Simulation summary

1. Ta2N (P42/mnm, #136), (100) facet: r2SCAN (remark: perhaps lowered by a distortion) E_surf 2.43 J m-2